Simulation summary

We ran r2SCAN+rVV10 on ZrO2 (polar orthorhombic Pca2₁) doped with Na on 6.25% of the cation sublattice and charge-balanced by vacancies on 4.69% of O sites (fully relaxed, single Zr30Na2O61 SQS) and found that its ECN of Na is 5.3, its mean bond distance of Na to its bonded neighbours is 2.350 Å, its ECN of Zr is 6.5, its mean bond distance of Zr to its bonded neighbours is 2.134 Å, its ECN of O is 3.3 and its mean bond distance of O to its bonded neighbours is 2.138 Å.